Calculated properties

Formula, Space group, Case, Method, Result, observed
La₃CdO, Pm3̄m, -, HSE12s, bulk modulus B0 64 GPa, -
YMg₃, Pm3̄m, -, LDA, minimum optical phonon frequency ω_min at the Γ point (imaginary modes negative) 163.1 cm⁻¹, -
Ga2Te3, I41md, -0.75% biaxial strain in the (001) plane, r²SCAN, unit cell dimension a 7.689 Å; c 11.95 Å; mass density 4.910 g/cc; mean nearest-neighbor separation 2.599 Å; shortest Te nearest-neighbour distance 2.577 Å; largest Te–ligand distance in the first coordination shell 2.676 Å, "unstrained Ga2Te3 (α, F-43m): density 5.57 g/cm³ (300 K)"
Li2MgBr4, Cmmm, +1.5% shear strain between [100] and [001], HSE, theoretical band-gap energy 5.82 eV, -